Computed values

| Crystal | Theory | Remark | d<sub>min</sub>(C–Mo), adsorbate C to surface Mo [Å] | d<sub>min</sub>(H–Mo), adsorbate H to surface Mo [Å] | r<sub>max</sub>(C–H), adsorbate-internal bonds [Å] | d(C–C) in the adsorbate [Å] |
|---|---|---|---|---|---|---|
| CH<sub>2</sub>CH(ads) on Mo(110) | rev-vdW-DF2 | some starts fell apart, so it may be short-lived | 2.21 | 2.05 | 1.15 | 1.48 |